Calculated properties

formula & symmetry & system & method & remark & result \\
\hline
baddeleyite-type HfO₂ & - & La replacing Hf next to Ta replacing Hf, ground-state structure at each charge state q & DD-r2SCAN & not checked against measurements & trap level Et − Ev (0/−) 5.20 eV; ∂(ε(0/-1) − E_VBM)/∂P 18 meV/GPa; pressure coefficient of EC − ε(0/-1) -10 meV/GPa \\
α-Al₂O₃ & - & C replacing Al next to a vacancy on the O sublattice, net spin moment: 0 μB for charge +1, 1 μB for charge 0, metastable defect configuration for charge +1 & r²SCAN & it has rearranged away from the named sites; one charge is never the lowest (negative U); this method missed its lab check & trap level Et − Ev (+/0) 3.03 eV; trap depth Ec − Et (+/0) 4.12 eV \\
diamond cubic Si & Fd-3m & Bi on Si's site next to C on Si's site, net spin 1 μB at charge 0 and 0 μB at charge -1 & HISS & this method missed its lab check & trap level Et − Ev (0/−) 1.29 eV; trap depth Ec − Et (0/−) 0.13 eV \\